At the HSE06 level, NaSr5GeSe5 in P-42m shows a computed E_g (direct) of 0.72 eV. At the r²SCAN+U level, calcium vanadium oxide (Ca5V3O13) in P-1 shows a computed E_g (direct) of 2.59 eV. According to HSE06, CaPbAl4Si4O16 in P-3 has a computed E_g (direct) of 6.09 eV. According to HSE06, α-gallium germanium telluride has a computed E_g (direct) of 0.91 eV and a computed energy gap including spin-orbit interaction of 0.82 eV.